First-principles data

We ran DFT-PBE on Sn2GeSeTe2 (11-20) (P3m1) (4.3 Å thick) and found that its mean distance to the nearest neighbour is 2.791 Å, its distance between the film's outermost nuclei is 2.096 Å and its shortest distance between two atoms is 2.582 Å.
When Al2GaInN4 (1 0 0) (I-4) (11.3 Å thick) is calculated with DFT (r2SCAN), the mean distance to the nearest neighbour is 1.883 Å, the distance between the film's outermost nuclei is 10.59 Å and the shortest distance between two atoms is 1.510 Å.
We ran DFT (r2SCAN) on the (11-20) surface of MoWN2 (P-6m2) (5.7 Å film) and found that its mean distance to the nearest neighbour is 2.088 Å, its distance between the film's outermost nuclei is 4.138 Å and its shortest distance between two atoms is 2.050 Å.
When Zn5S2SeTe2 (0 1 0) (Imm2) (6.2 Å thick) is calculated with DFT-PBE, the mean distance to the nearest neighbour is 2.438 Å, the distance between the film's outermost nuclei is 4.765 Å and the shortest distance between two atoms is 2.313 Å.
When Pb3SnC2Ge2 (11-20) (P3m1) (4.1 Å thick) is calculated with DFT-PBE, the mean distance to the nearest neighbour is 2.366 Å, the distance between the film's outermost nuclei is 3.423 Å and the shortest distance between two atoms is 2.172 Å.
We ran DFT-PBEsol on GaBiO3 (11-20) (R3c) (5.5 Å thick) and found that its mean distance to the nearest neighbour is 1.944 Å, its distance between the film's outermost nuclei is 4.491 Å and its shortest distance between two atoms is 1.798 Å.
We ran DFT-PBE on eta2-CuAl (1 0 0) (C2/m) (6.0 Å thick) and found that its mean distance to the nearest neighbour is 2.437 Å, its distance between the film's outermost nuclei is 4.684 Å and its shortest distance between two atoms is 2.401 Å.
We ran DFT-PBEsol on Cd4LaNaP4 (1 0 0) (P2/m) (14.0 Å thick) and found that its mean distance to the nearest neighbour is 2.631 Å, its distance between the film's outermost nuclei is 11.88 Å and its shortest distance between two atoms is 2.482 Å.
We ran DFT-PBE on beta-GaInO3 (1 0 0) (6.5 Å thick) and found that its mean distance to the nearest neighbour is 1.935 Å, its distance between the film's outermost nuclei is 4.339 Å and its shortest distance between two atoms is 1.871 Å.
When a slab model of the (001) surface of ordered W0.5Mo0.5 (~13 Å thick ({110} of the parent cubic lattice), outermost Mo replaced by Re) is calculated with DFT-PBEsol, the mean distance to the nearest neighbour is 2.665 Å, the height between the outermost atoms is 11.02 Å and the distance from a replaced site to the nearest atom of the rest of the film is 2.611 Å.
We ran DFT (r2SCAN) on a slab model of the (001) surface of aluminum nitride (about 8 Å thick, with gallium in place of the outermost aluminum) and found that its mean distance to the nearest neighbour is 2.017 Å, its height between the outermost atoms is 6.260 Å and its distance from a replaced site to the nearest atom of the rest of the film is 2.017 Å.
When B2 RuSc (1 1 0) (Pm-3m) (13.6 Å thick) is calculated with DFT-PBE, the mean distance to the nearest neighbour is 2.746 Å, the distance between the film's outermost nuclei is 11.30 Å and the shortest distance between two atoms is 2.726 Å.
We ran DFT-PBEsol on titanium monosilicide (0 1 0) (Cmmm) (12.3 Å thick) and found that its mean distance to the nearest neighbour is 2.624 Å, its distance between the film's outermost nuclei is 10.42 Å and its shortest distance between two atoms is 2.623 Å.
When Ru2TaTi (1 1 0) (Fm-3m) (4.4 Å thick) is calculated with DFT-PBE, the mean distance to the nearest neighbour is 2.561 Å, the distance between the film's outermost nuclei is 2.180 Å and the shortest distance between two atoms is 2.559 Å.
We ran DFT-PBE on PdPtSi2 (0 1 0) (P2_1/m) (5.4 Å thick) and found that its mean distance to the nearest neighbour is 2.400 Å, its distance between the film's outermost nuclei is 3.420 Å and its shortest distance between two atoms is 2.376 Å.
When the (11-20) surface of Al2O3 (R-3) (7.2 Å film) is calculated with DFT-PBEsol, the mean distance to the nearest neighbour is 1.817 Å, the distance between the film's outermost nuclei is 6.696 Å and the shortest distance between two atoms is 1.726 Å.